{"formula": "substitutional C on the O site near the a-SiO2/a-InGaZnO4 interface, model 2", "case": "6.6 Å into the a-InGaZnO4 from interface 1", "xc": "DFT-HSE06", "remark": "one site in one model; one charge is only metastable; includes a wider rearrangement of the stack; an unsure charge correction; this method missed its lab check", "transition level above valence band of amorphous InGaZnO4 (+4/+3) [eV]": 4.26}
{"formula": "amorphous InGaZnO4 (cooled at 3 K/ps)", "case": "O atom (bonded to 2 In and 2 Zn; 2.76 Å from the defect) at an O vacancy holding one H (charge +1; as H on metal; the missing O was bonded to 2 In, 1 Ga and 1 Zn; nearest metals In at 2.1 Å, Zn at 2.2 Å, Ga at 2.2 Å, In at 2.8 Å and Ga at 3.3 Å)", "xc": "DFT-r2SCAN", "remark": "not checked against measurements; a learned potential made the glass; includes a lasting rearrangement of the glass; without the cell's charged background, about 0.2 eV higher per unit of positive charge; with the core hole its sign may differ", "initial-state O 1s binding-energy shift (relative to its element's mean in the defect-free film) [eV]": -0.64, "initial-state O 1s binding-energy shift (relative to the same atom without the defect) [eV]": -0.16}
{"formula": "OH⁻ + Mo(OH)3 fragmentation channel in DEA to gaseous Mo(OH)4", "xc": "ωB97M-V//ωB97X-D3(BJ)", "remark": "not checked against measurements", "thermochemical threshold energy at 0 K [eV]": 1.87}
{"formula": "ZrCp adsorbed on Si-terminated ZrSi2(021) (axes c < a < b)", "xc": "rev-vdW-DF2", "remark": "this method missed its lab check", "formation energy (against Zr(s), CH4(g) and H2(g)) [eV]": 2.74}
{"formula": "IrAl", "sg": "Pm-3m", "case": "exchange of a host Ir atom with a neighboring Ir vacancy, jump distance 2.99 Å, fractional displacement (1, 0, 0)", "xc": "RPBE + a wind-force scattering model", "remark": "the same calculation in r2SCAN missed its lab check; the calculated sign isn't robust; its sign is often wrong in transition metals", "electron-wind coefficient K, the wind's effective charge times the resistivity (negative if pushed along the electron flow) (current along the jump) [μΩ cm]": -34}
{"formula": "α-cristobalite SiO2(101) surface with 4.9 single silanol groups per nm²", "case": "O atom (in C9H17HfN2O3; bonded to 2 O) of the adsorbed product of the step O-Hf(C5H5)(NMe2)2* + O3 → O-Hf(NMe2)2(C5H5O3)* (earlier: HfCp(NMe2)3 binds at O-H and loses NMe2 as HNMe2), coverage 0.61 × 10¹⁴ cm⁻²", "xc": "HSE06 ΔSCF on r²SCAN+rVV10 geometries", "remark": "its lab check passed, but had no case like this; the product may have lower forms; less sure, as electrons probably drifted into a level that the hole pulls down", "core-level O 1s binding energy (from the vacuum level of the adsorbate-free surface, calibrated to one measured line) [eV]": 540.23, "core-level O 1s binding-energy shift (relative to the substrate's own line) [eV]": 2.28}
{"formula": "near-interfacial O vacancy in the Al2O3/GaAs(001) heterostructure (Ga-terminated substrate)", "case": "0.1 Å into the amorphous Al2O3 from interface 1, the upper cation-terminated (001) face of GaAs against Al2O3, total charge +2, reaction: H in the O vacancy + H on a nearby anion → the vacancy + H2", "xc": "DFT-r2SCAN", "remark": "one path at one site in one model; the reactants have a lower arrangement; only H's modes are counted, with one too many at the saddle; not checked against measurements", "zero-point correction to the forward barrier (with hydrogen) [eV]": -0.115, "zero-point correction to the forward barrier (with deuterium) [eV]": -0.082, "zero-point correction to the reverse barrier (with hydrogen) [eV]": -0.010, "zero-point correction to the reverse barrier (with deuterium) [eV]": -0.007, "zero-point correction to the reaction energy (with hydrogen) [eV]": -0.105, "zero-point correction to the reaction energy (with deuterium) [eV]": -0.074}
{"formula": "individual Mo adatom on the (100) face of molybdenum", "xc": "DFT-PBEsol", "remark": "the same calculation in r2SCAN+rVV10 missed its lab check on metal adatoms; probably depends on the cell's size", "adsorption energy from the free atom (negative if bound) [eV]": -6.941}
{"formula": "elementary step cyclo-CH(O)CHCHCHCH* → (Cp)* + O* over Ni(111)", "xc": "harmonic transition-state theory on rev-vdW-DF2", "remark": "this method missed its lab check on barriers", "log10 of the forward rate constant in s⁻¹ (200 °C)": 9.2, "log10 of the forward rate constant in s⁻¹ (300 °C)": 10.0, "log10 of the forward rate constant in s⁻¹ (400 °C)": 10.5, "log10 of the backward rate constant in s⁻¹ (300 °C, per site at unit coverages)": -0.4}
{"formula": "O/TiN(111) (1 ML in bulk-continuation N sites, 1/3 of the O present as OH)", "case": "N atom (in a molecule with no bond to the surface; bonded to H and 3 C; donating an H bond to O) of intact adsorbed NMe3, coverage 1.08 × 10¹⁴ cm⁻²", "xc": "PBEsol ΔSCF on r²SCAN+rVV10 geometries", "remark": "its lab check passed, but had no case like this; an idealized termination; the hole is probably overscreened in this small cell; a charge-transfer final state, so the main line may lie higher", "core-level N 1s binding energy (from the Fermi level, calibrated to one measured line) [eV]": 402.67, "core-level N 1s binding-energy shift (relative to the substrate's own line) [eV]": 5.24}
{"formula": "wurtzite GaN with Li on 8.33% of the cation sites and Nb on 8.33% of the cation sites", "case": "stress-free, one quasi-random Ga40Li4Nb4N48 cell", "xc": "DFT-PBEsol", "remark": "the same calculation in r2SCAN+rVV10 missed its lab check", "optical permittivity perpendicular to c": 6.56, "optical permittivity along c": 7.02}
{"formula": "single gas-phase pair of neutral Br and In atoms", "case": "lowest unrestricted SCF solution located", "xc": "scalar-relativistic r²SCAN", "remark": "spin-contaminated, so the true ground state's may differ", "net number of unpaired spins (0.5 Å apart)": 2}
{"formula": "sinoite (Si2ON2)", "case": "substitutional Sb on the Si site (Sb_Si)", "xc": "r²SCAN with HSE06 band edges", "remark": "a charge may not be stable; an unsure finite-size correction; the carriers may be the host's own; the host's gap may be too narrow; this method missed its lab check", "transition level above valence band (-3/-4) [eV]": 6.39, "transition level below conduction band (-3/-4) [eV]": 0.23}
{"formula": "wurtzite AlN alloyed with Sc at 16.7% of cation sites, where Sc-containing and Sc-free basal cation planes alternate", "case": "mechanically free, Al40Sc8N48 cell, homogeneous polarity inversion along the layered hexagonal pathway", "xc": "r²SCAN+rVV10", "remark": "this method missed its lab check; real films switch at far lower fields", "intrinsic coercive field from the path's steepest slope (forward) [MV/cm]": 23.0, "intrinsic coercive field from the path's steepest slope (backward) [MV/cm]": 23.0}
{"formula": "gaseous AlMeI⁺", "case": "singlet, cation of: iodo(methyl)aluminium", "xc": "ωB97X-D3(BJ)", "Al-C distance [Å]": 1.904, "Al-I distance [Å]": 2.342, "C-Al-I angle [degrees]": 180}
{"formula": "(0001) facet of wurtzite-type ZnO bearing 5.6 bridging hydroxyl (OH) groups per square nanometer", "case": "aniline adsorbed, 1.08 nm² surface unit cell", "xc": "optB88-vdW//r²SCAN+rVV10", "remark": "not checked against measurements; includes a rearrangement of the surface; the polar slab has an unscreened field", "molecular adsorption energy (negative if bound) [eV]": -1.56}
{"formula": "4-atom Au cluster on the bare TaC(100) surface", "case": "without surface reaction", "xc": "r²SCAN+rVV10", "remark": "this method missed its lab check; a larger cell may hold a lower, longer shape", "energy of the heaped or upright form less the flat-lying form [eV]": 0.55}
{"formula": "I atom transfer from adsorbed SiCl3I to the Si-terminated (112) surface of tetragonal MoSi2, leaving SiCl3*", "xc": "RPBE//rev-vdW-DF2", "remark": "not checked against measurements", "reaction energy (each species adsorbed separately) [eV]": -1.53}
{"formula": "the gas-phase silylation TaCl5 + SiHCl3 → Ta(SiCl3)Cl4 + HCl", "xc": "transition-state theory with Eckart tunneling on r²SCAN-D4//ωB97X-D3(BJ)", "remark": "not checked against measurements", "log10 of the rate constant in cm³ molecule⁻¹ s⁻¹ (100 °C, high-pressure limit)": -35.2, "log10 of the rate constant in cm³ molecule⁻¹ s⁻¹ (200 °C, high-pressure limit)": -30.9, "log10 of the rate constant in cm³ molecule⁻¹ s⁻¹ (300 °C, high-pressure limit)": -28.1, "log10 of the rate constant in cm³ molecule⁻¹ s⁻¹ (400 °C, high-pressure limit)": -26.1}
{"formula": "hydroxylated (001) surface of anatase TiO2 with 4.7 terminal OH groups per nm²", "case": "F atom (in F5Mo; bonded to Mo; one of 3 alike) of reacted MoF6 (split into F5MoO (with O from the slab, on Ti) and F (on Ti)), coverage 0.78 × 10¹⁴ cm⁻²", "xc": "PBEsol ΔSCF on r²SCAN+rVV10 geometries", "remark": "its lab check passed, but had no case like this; the real surface's full reconstruction is left out; other products may be lower; less sure, as electrons probably drifted into a level that the hole pulls down", "core-level F 1s binding energy (from the vacuum level of the adsorbate-free surface, calibrated to one measured line) [eV]": 691.39}
{"formula": "Pd16S7", "sg": "I-43m", "case": "structure optimized with r2SCAN", "xc": "DFT-r2SCAN", "mean Fermi velocity [×10⁵ m/s]": 1.92}
{"formula": "Os4Al13", "sg": "C2/m", "case": "r2SCAN-optimized geometry with lattice parameters b < c < a", "xc": "HSE06 + Boltzmann transport with a constant mean free path", "remark": "the same calculation in r2SCAN missed its lab check; so anisotropic that a polycrystal's value can lie far from the mean", "apparent carrier density from the size of the mean Hall coefficient at 295 K [×10²² cm⁻³]": 0.741, "Hall mobility at 295 K per nm of mean free path [cm²/(V s)]": 3.24}
{"formula": "hydroxylated α-Al2O3(0001) with a bridging OH density of 15.3 nm⁻²", "case": "band of the O-H stretch of hydrogen-bonded OH bonded to two Al (one mode per cell) at the reacting site after the step O-H* + SiCl4 → O-SiCl3* + HCl, 1.4 nm² supercell", "xc": "DFT-PBEsol", "remark": "the product may have lower forms", "mean length of the stretching bonds [Å]": 0.974}
{"formula": "CoSi2(111) (bare, Si-Co-Si termination)", "case": "surface Co atom (bonded to 7 Si, and to C of the adsorbate; 0.5 Å below the adsorbate-free surface's top heavy atom) beside intact adsorbed acetylacetone (enol), coverage 0.91 × 10¹⁴ cm⁻²", "xc": "RPBE ΔSCF on r²SCAN+rVV10 geometries", "remark": "its lab check passed, but had no case like this", "core-level Co 2p3/2 binding-energy shift (relative to the substrate's own line) [eV]": -0.01}
{"formula": "P6_3mc ZnO with a substitutional Al_Zn concentration of 5.9×10²⁰ cm⁻³ (1.39% of Zn sites)", "case": "non-SOC calculation, ordered array of neutral impurities, host at its undoped r2SCAN lattice constants", "xc": "LAK on r²SCAN geometries", "remark": "not checked against measurements", "Fermi level above the conduction band edge [eV]": 0.829}
{"formula": "loss of Cl⁻ from TiCl3(NCO) on gas-phase electron attachment to leave neutral TiCl2(NCO)", "xc": "ωB97M-V//ωB97X-D3(BJ)", "remark": "not checked against measurements", "thermochemical threshold energy at 0 K [eV]": 0.09}
{"formula": "reaction of the HF2⁻ anion with GaF2(H2O)–OGa(OH)2(H2O) (model compound for Ga2O3) that cleaves the Ga–O linkage in water", "case": "3 additional explicit water molecules, 1 M etchant, pathway in which the metal first binds the incoming group", "xc": "ωB97M-V/SMD//B3LYP-D4", "remark": "this method missed its lab check; the metal has fewer neighbors than in many solids, so may react far more easily than its film; the metal may hold too few waters; ωB97M-V's barriers on metals are below measured ones; forms with a further bridge, which can be much lower, were left out", "Gibbs energy barrier at 25 °C (largest rise from the reactants or any minimum reached first) [kJ/mol]": 34.1, "log10 of the Eyring rate per bond in s⁻¹ (25 °C, 1 mol/L of etchant)": 6.8}
{"formula": "the gas-phase ligand exchange ReCl5 + AlH3 → ReHCl4 + AlH2Cl", "xc": "PBE0-D3(BJ)//ωB97X-D3(BJ)", "remark": "not checked against measurements; strong spin-orbit coupling is left out", "reaction enthalpy at 298 K [kJ/mol]": -100.0}
{"formula": "pristine RuAl(110)", "case": "C atom (in C6H18N3Sn; bonded to 3 H and N; C-N 1.44 Å; one of 5 alike) of reacted Sn(NMe2)4 (split into C6H18N3Sn (on Al and Ru) and C2H6N (on Al and Ru)), coverage 1.00 × 10¹⁴ cm⁻²", "xc": "r²SCAN+rVV10", "remark": "other products may be lower", "shortest bond length C-H [Å]": 1.10, "longest bond length C-H [Å]": 1.11, "height above the adsorbate-free surface's top heavy atom [Å]": 3.4}
{"formula": "free-standing (0001) film of 4 cation layers cut from hexagonal (P-3m1) La2O3", "case": "Miller indices referred to a 3.9 × 3.9 × 6.1 Å cell, clean surface", "xc": "one-shot HSE06 on r²SCAN+rVV10 orbitals and geometries", "remark": "not checked against measurements", "surface energy (mean of both faces) [J/m²]": 0.72, "energy relative to the bulk hexagonal (P-3m1) phase [meV per cation]": 301.1}
{"formula": "C", "sg": "Fd-3m", "case": "N in an interstitial position (N_i), charge 0, spin 1/2, about C2v symmetry, nucleus: C with 4 C at 1.56 to 1.60 Å, 2.54 Å from the atom with the most spin, mean of 2 alike", "xc": "DFT-HSE06", "isotropic ¹³C hyperfine coupling a [MHz]": 9.11, "axial ¹³C hyperfine coupling b (A∥ = a + 2b) [MHz]": 0.99, "net spin on the atom (in its Voronoi cell) [electrons]": 0.008, "net s spin on the atom (in its PAW sphere) [electrons]": 0.001}
{"formula": "organosilica glass (SiCOH) with Si:CH3 = 3:2 (model composition Si27C18O45H54)", "case": "reaction Si-O + HBr → Si-Br + H-O of one molecule with one Si-O bond, single representative site, Si-O length 1.62 Å, attacked Si coordination 3 O + 1 C, leaving O coordination 2 Si, Si-O-Si angle 150 deg, intact molecule beside the bond", "xc": "r²SCAN+rVV10", "remark": "the glass is a bond-switching model", "distance from the attacked Si to the leaving O [Å]": 1.62, "distance from the attacked Si to the molecule's Br [Å]": 5.55, "distance from the molecule's Br to the transferred H [Å]": 1.43, "distance from the leaving O to the transferred H [Å]": 3.45}